reaction Ru(acac)2(CO)2* + O* → Ru(acac)2(CO)* + CO2* on Ru(10-15), acac: acetylacetonate by harmonic transition-state theory on optB88-vdW//rev-vdW-DF2 (remark: the same calculation in rev-vdW-DF2 missed its lab check on barriers; only an estimate, as no saddle converged) => log10 of the forward reaction rate per site in s⁻¹ at unit coverages and 200 °C -2.3, log10 of the forward reaction rate per site in s⁻¹ at unit coverages and 300 °C 0.6, log10 of the forward reaction rate per site in s⁻¹ at unit coverages and 400 °C 2.7, log10 of the reverse reaction rate per site in s⁻¹ at unit coverages and 300 °C -12.8